Crystal & Symmetry & System & Method & Remark & Result \\
\hline
F-covered amorphous SiO$_2$ (4.1 F atoms/nm²) & - & etch step (*O)SiF3 + CF3(g) → *O• + SiF3(CF3)(g) (CF3• breaking the last Si-O back bond, from the Si side; once the site has reacted with 1 HF), one Si at the site coordinated before the step to F at 1.56, 1.56 and 1.57 Å and O at 1.60 Å, 1.45 nm² simulation cell & HSE06-D3(BJ)//r²SCAN+rVV10 with a CCSD(T) cluster correction & this method missed its lab check on barriers; one patch of a glass that a learned potential made; one site of one small amorphous model; semilocal DFT tends to lower or remove radicals' barriers; the surface is metastable, as it has a lower form & activation barrier (from the adsorbed state) 3.10 eV; transition-state energy (relative to the separated reactants) 2.84 eV; reverse barrier (from the adsorbed products) 0.34 eV; overall barrier (largest rise from any state to a later one, desorption included) 3.10 eV \\
zinc-blende InP & F$\bar{4}$3m, no. 216 & rhenium substitutional on indium, charge 0, atom: P with 1 Re at 2.30 Å and 3 In at 2.61 Å, 2.3 Å from the defect & r²SCAN ΔSCF & such values missed their lab check, which had only other elements; one k-point can split like atoms by about 0.3 eV & core-level P 2p binding-energy shift (relative to the perfect crystal) 0.21 eV; initial-state part of the P 2p shift (relative to the perfect crystal) 0.20 eV; final-state (screening) part of the P 2p shift (relative to the perfect crystal) 0.01 eV \\
amorphous gallium zinc oxide with an atomic Ga:Zn ratio of 5:1 & - & O atom (bonded to 3 Ga at 1.87 to 1.95 Å) (the higher in coupling of 2 such), pristine, quenched model 3 & HSE06 on r²SCAN geometries & such values missed their lab check; a learned potential made the glass & quadrupole coupling C_Q of ¹⁷O 4.94 MHz \\
low-density a-InGaZnO$_4$ (ρ = 5.53 g/cm³) & - & O atom (neighbours Zn at 1.96 Å (which has 4 O), Zn at 2.14 Å (4 O), In at 2.14 Å (6 O), In at 2.21 Å (3 O); 2.95 Å from the defect) at an O vacancy (charge 0; the missing O was bonded to 2 In and 1 Zn; nearest metals In at 1.6 Å, In at 1.9 Å, Zn at 3.4 Å, Zn at 3.4 Å and Zn at 3.5 Å), broadening = 1 eV, energy calibrated to expt. ZnO peak & LAK with a full core hole on r²SCAN geometries & such values missed their lab check; a learned potential made the glass & onset of the O K-edge absorption (where the cross-section reaches 0.25 Mb) 531.64 eV; centroid of the O K-edge absorption (over 528 to 548 eV) 537.98 eV; peak energy of the O K-edge absorption (the only peak) 533.6 eV \\
diamond (C) & - & substitutional palladium impurity, charge-state-specific ground-state geometry & DD-r²SCAN & - & relaxation volume (charge +1, Fermi level at the valence band top) 12.1 Å³; relaxation volume (charge +1, Fermi level at the conduction band bottom) 13.0 Å³; slope of the formation energy with tensile biaxial strain in the (001) plane (charge +1, Fermi level at the valence band top) -633 meV/%; slope of the formation energy with tensile strain under uniaxial stress along [110] (charge +1, Fermi level at the valence band top, minimum over orientations) -363 meV/%; slope of the formation energy with tensile strain under uniaxial stress along [110] (charge +1, Fermi level at the valence band top, maximum over orientations) -263 meV/% \\
hexagonal La$_2$O$_3$ & P$\bar{3}$m1, no. 164 & tin substitutional on lanthanum, overall spin moment 1 μB when the defect charge is -2, 0 μB when it is -3 & HISS & one charge is never the lowest (negative U); the same atoms are lower as another defect & mass-weighted displacement ΔQ between the charge states (-2/-3) 4.06 amu^½ Å; largest displacement of an atom between the charge states (-2/-3) 0.23 Å \\
Rh & Fm$\bar{3}$m, no. 225 & cleavage fracture on a (111) plane decorated with In_Rh substitutional defects, 4.0 In atoms/nm² (1 per 4 primitive surface cells), charge-neutral supercell, cleaved between atomic layers 2.19 Å apart & DFT (r2SCAN) & r2SCAN probably overstates the clean faces' magnetism & largest atomic magnetic moment (at a rigid opening of 2.2 Å) 0.41 μB; largest atomic magnetic moment (rigidly separated, far apart) 0.41 μB \\
Ni–ring bond cleavage in adsorbed Ni(cyclo[CCHCHCHCH]) on Ni(111), giving Ni* and cyclo[CCHCHCHCH]* & - & - & harmonic transition-state theory on RPBE//rev-vdW-DF2 & an adsorbate's ring lies on the surface, and has nearly left its metal; the saddle has no imaginary mode on a rigid slab & log10 of the forward rate constant in s⁻¹ (200 °C) 4.5; log10 of the forward rate constant in s⁻¹ (300 °C) 6.0; log10 of the forward rate constant in s⁻¹ (400 °C) 7.0 \\